Zn2GaPN4(001) (space group I-4) (terminated by half a layer of N, with ZnGa beneath, from the bulk band edges) was studied in DFT-HSE06, where its ionization potential equals 6.0 eV.

CaFe5O7(001) (space group Cmcm) (O-terminated, with Fe beneath, from the bulk band edges) was studied in DFT-HSE06, where its ionization potential equals 5.2 eV.

The (010) surface of Ca7NbSi4O17F (space group Pc) (ending in half a plane of O over O, 2 O (out of 3 O), half a plane of O and Si, from the bulk band edges) was studied in DFT-r2SCAN, where its ionization potential equals 8.2 eV.

The (111) surface of ThPtSn (space group F-43m) (ending in Th over Pt, from the bulk band edges) was studied in DFT-HSE06, where its ionization potential equals 2.8 eV.

CuMnCrO4(110) (space group Imma) (terminated by half a layer of Cu, with MnCrO2 beneath, from the bulk band edges) was studied in DFT-r2SCAN, where its ionization potential equals 4.5 eV.

CoAuF6(111) (space group P-1) (terminated by F (out of CoAuF2), with half a layer of F, half a layer of F, CoAuF (out of CoAuF2) and 2 F beneath, from the bulk band edges) was studied in DFT-HSE06, where its ionization potential equals 10.8 eV.

Within DFT-HSE06, LaTa3O9(001) (space group C2/m) (terminated by 6 O, with 3 Ta beneath, from the bulk band edges) is found to have an ionization potential of 8.2 eV.

BaMnFeF7(010) (space group P21/c) (F-terminated, with F beneath, from the bulk band edges) was studied in DFT-HSE06, where its ionization potential equals 7.0 eV.

Within DFT-r2SCAN, Sc3AlO6(11-20) (space group R-3) (terminated by half a layer of Sc, with O beneath, from the bulk band edges) is found to have an ionization potential of 4.5 eV.

Ag2CdGeTe2Se2(20-1) (space group C2) (Ag-terminated, with Se beneath, from the bulk band edges) was studied in DFT-HSE06, where its ionization potential equals 5.9 eV.

Within DFT-HSE06, Mg4CdS5(10-10) (space group P3m1) (Mg5S5-terminated, with Mg3Cd2S5 beneath, from the bulk band edges) is found to have an ionization potential of 6.7 eV.

Within DFT-HSE06, calcite-type VBO3(01-18) (space group R-3c) (O-terminated, with VBO beneath, from the bulk band edges) is found to have an ionization potential of 6.7 eV.

melilite-type Ca2ZnGe2O7(110) (GeO-terminated, with 2 O beneath, from the bulk band edges) was studied in DFT-r2SCAN, where its ionization potential equals 6.5 eV.

Within r2SCAN+rVV10, NpCl4(100) (space group I41/amd) (Cl-terminated, with NpCl2 beneath, from the bulk band edges) is found to have an ionization potential of 7.7 eV.

CdSiN2(110) (space group I-42d) (N-terminated, with CdSi beneath, from the bulk band edges) was studied in DFT-HSE06, where its ionization potential equals 6.4 eV.

beta-PtO2(100) (space group Pnnm) (O-terminated, with Pt beneath, from the bulk band edges) was studied in DFT-HSE06, where its ionization potential equals 8.7 eV.